Calculated properties

Q: What does r2SCAN+rVV10 give for tricarbonyl(trimethylenemethane)ruthenium adsorbed on a full inhibitor layer of butylphosphonic acid (bound by BuPO3H2 + OH* → PC4H10O3* + H2O; 3.4 per nm²), less one molecule per cell, on OH-terminated amorphous TiO2 (4.1 OH nm⁻²) (1.46 nm² supercell) (remark: a better pose may have been missed; one patch of a glass that a learned potential made; the reference layer relaxed to a lower form)?
A: The shortest distance from the molecule's H to an inhibitor's O is 2.43 angstrom, the Δz of the precursor's Ru from the undisturbed layer's top heavy atom, positive above it is 2.6 angstrom and the adsorbate net charge from Bader analysis is 0.00 e.

Q: What does r2SCAN+rVV10 give for (2,4-dimethylpentadienyl)(ethylcyclopentadienyl)ruthenium adsorbed on a full inhibitor layer of butylphosphonic acid (bound by BuPO3H2 + OH* → PC4H10O3* + H2O; 3.4 per nm²), less one molecule per cell, on OH-terminated amorphous SiO2 (4.1 OH nm⁻²) (1.45 nm² supercell) (remark: one patch of a glass that a learned potential made; the slab has a lower form)?
A: The shortest distance from the molecule's H to an inhibitor's O is 2.34 angstrom, the Δz of the precursor's Ru from the undisturbed layer's top heavy atom, positive above it is -0.5 angstrom and the adsorbate net charge from Bader analysis is 0.01 e.

Task: estimate the r2SCAN+rVV10 result for bis(ethylbenzene)molybdenum adsorbed on a full inhibitor layer of acetic acid (bound by AcOH + NH2* → C2H3O2* + NH3; 4.3 per nm²) on amorphous Si3N4 with 4.3 NH2 and 4.3 NH per 100 Å² of surface (1.16 nm² supercell) (remark: crowded by its periodic images; one patch of a glass that a learned potential made; the slab has a lower form).
Answer: shortest distance from the molecule's H to an inhibitor's O 2.41 angstrom, Δz of the precursor's Mo from the undisturbed layer's top heavy atom, positive above it 1.6 angstrom and adsorbate net charge from Bader analysis 0.03 e

Task: estimate the r2SCAN+rVV10 result for tetrakis(dimethylamido)titanium adsorbed on a full inhibitor layer of acetylacetone (enol) (bound by Hacac → C5H7O2* + ½ H2; 2.5 per nm²) on bare Ru(0001) surface (1.57 nm² supercell).
Answer: shortest distance from the molecule's H to an inhibitor's O 2.41 angstrom, Δz of the precursor's Ti from the undisturbed layer's top heavy atom, positive above it 0.4 angstrom and adsorbate net charge from Bader analysis 0.01 e

Task: estimate the r2SCAN+rVV10 result for tetrakis(dimethylamido)hafnium adsorbed on a full inhibitor layer of methanesulfonic acid (bound by MeSO3H → CH3SO3* + ½ H2; 6.1 per nm²), less one molecule per cell, on bare W(110) surface (1.48 nm² supercell) (remark: its electronic state is in doubt).
Answer: shortest distance from the molecule's H to an inhibitor's O 2.46 angstrom, Δz of the precursor's Hf from the undisturbed layer's top heavy atom, positive above it 3.6 angstrom and adsorbate net charge from Bader analysis 0.03 e

Task: estimate the r2SCAN+rVV10 result for bis(ethylcyclopentadienyl)ruthenium adsorbed on a full inhibitor layer of methanesulfonic acid (bound by MeSO3H → CH3SO3* + ½ H2; 5.4 per nm²) on bare Cu(111) surface (1.48 nm² supercell) (remark: the reference layer relaxed to a lower form).
Answer: shortest distance from the molecule's H to an inhibitor's O 2.25 angstrom, Δz of the precursor's Ru from the undisturbed layer's top heavy atom, positive above it 3.7 angstrom and adsorbate net charge from Bader analysis 0.01 e